According to r²SCAN+rVV10 with HSE06 band edges, a Fm-3m Au (111) contact to F-43m ZnS (111)A (remark: this method failed a lab check: a barrier's change between two metals on one substrate) has a Schottky barrier height for electrons of 2.08 eV and a Schottky barrier height for holes of 1.33 eV. Measurements on Au on ZnS find a Schottky barrier for electrons of 2 eV (298 K, vacuum-cleaved surface, photoresponse).

At the r²SCAN+rVV10 level, the I-42d ZnSnSb2 (101)/I-42d CdSnAs2 (101) interface, fit 2 shows a potential energy step across the interfacial dipole layer of -0.22 eV.

According to r²SCAN+rVV10 with HSE06 band edges, I4/mmm XeF2(110) on R-3m Bi2Te3(0001) has an Ev(XeF2) - Ev(Bi2Te3) of -2.66 eV and an Ec(XeF2) - Ec(Bi2Te3) of 1.13 eV.

At the r²SCAN+rVV10 level, AuBi2As [R3m] shows an electric field gradient (EFG) Vzz at gold nuclei of -6.82 ×10²¹ V/m², an EFG asymmetry parameter η at the Au site of 0.00, an Au quadrupolar coupling constant CQ (absolute value) of 90.2 MHz and a highest pure quadrupole resonance frequency of gold of 45.1 MHz.